{"formula": "copper(II) gallate (CuGa2O4)", "sg": "No. 141", "xc": "r²SCAN+U", "modulus of rigidity [GPa]": 76, "tensile modulus [GPa]": 201}
{"formula": "ordered HgTe0.75S0.25", "sg": "No. 215", "xc": "DFT-HSE06", "atomic volume [Å³/atom]": 32.9}
{"formula": "TiCoGe", "sg": "No. 189", "xc": "r²SCAN+DMFT at 600 K with a fixed double counting, paramagnetic, with an assumed rate for phonons", "remark": "with mostly assumed scattering", "electrical resistivity at 600 K from dynamical mean-field theory [μΩ cm]": 115, "paramagnetic DMFT Seebeck coefficient at 600 K [μV K⁻¹]": 28}
{"formula": "Y2PbTe", "sg": "R-3m", "xc": "DFT-HSE06", "theoretical energy band gap [eV]": 0.00}